DFT results

With r²SCAN+rVV10, we obtain for Cd₄IPTe₂ in Pmn2₁ a ΔH_f of -0.42 eV/atom.
Calculations on Zn2GaSbO6 in R3 (temperature: 300, bands: hse06, carriers: electrons, doping: 19) with AMSET (r²SCAN's bands fitted to HSE06's, with spin-orbit coupling) yield an electron mobility at 300 K (AMSET) of 193 cm²/Vs, an electron drift mobility along the second-best axis at T = 300 K from AMSET of 194 cm²/Vs, a POP share of the total electron scattering rate at 300 K (pure crystal) of 96 %, an inverse electron lifetime due to polar phonons in the impurity-free crystal at 300 K of 33.2 per ps, an electron mobility at n = 10¹⁹ cm⁻³ and 300 K (AMSET) of 165 cm²/Vs and an electron conductivity σ_n at 300 K (10¹⁹ electrons/cm³, AMSET) of 265 S/cm.
Calculations on La4Ge3 in I-43d with DFT-r2SCAN yield a ρ_calc of 6.20 g cm⁻³, a cohesive energy (E_coh) of 4.88 eV/atom and a density of states at the Fermi energy of 0.025 per eV per atom.
With DFT-r2SCAN, we obtain for Cd₂GaGe₂In₃N₈ in P1 a G of 70 GPa and a Young's modulus of 184 GPa.
Calculations on B₄MgNb in Immm with DFT-r2SCAN yield a ρ_calc of 4.80 g cm⁻³, an E_hull (compound itself excluded from the hull) of 11 meV/atom, a cohesive energy (E_coh) of 6.00 eV/atom and a density of states at the Fermi energy of 0.19 per eV per atom.
Calculations on CdSb₂Zn in Pca2₁ with perturbation theory (r²SCAN) yield a high-frequency dielectric constant used as input to AMSET of 21.5.
Calculations on a (01-11) slab of In₃Li₂Sn₃ in P-3m1 with DFT-r2SCAN yield a vacuum work function of 3.92 eV.
With DFT-HSE06, we obtain for Ac₃Be₄O₁₀Sm in P1 (remark: 4f levels left out) a calculated energy band gap of 5.87 eV.
With r²SCAN+rVV10, we obtain for Ag2BeTe2 in Fdd2 a ρ_calc of 6.76 g cm⁻³ and a cohesive energy (E_coh) of 3.20 eV/atom.
With Boltzmann equation in r²SCAN, we obtain for Be₆GeO₈ in I-42m (temperature: 300) an isotropic average of the lattice thermal conductivity at 300 K at the r2SCAN level of 69.7 W m-1 K-1, a minimum over directions of the lattice thermal conductivity κ_l at 300 K from r2SCAN Boltzmann transport of 55.34 W m-1 K-1, a r2SCAN Boltzmann-transport lattice thermal conductivity anisotropy (highest/lowest direction) at 300 K of 1.39, a r2SCAN BTE mode-averaged phonon linewidth normalized by frequency at 300 K of 0.29 % and a ratio of coherence conductivity κ_c to total lattice thermal conductivity κ_L at 300 K (BTE with the r2SCAN functional) of 0.60 %.
Calculations on Al₁₀Li₅N₂₀Nb₃V₂ in P2₁ with DFT-r2SCAN yield a ρ_calc of 3.63 g cm⁻³, an E_hull (compound itself excluded from the hull) of 36 meV/atom and a cohesive energy (E_coh) of 5.53 eV/atom.
With r²SCAN, for the best-conducting or the mean polarisation, we obtain for LiMg₂PSb in Immm an E_pl of the lowest plasmon mode (best-conducting or average polarization) of 2.17 eV.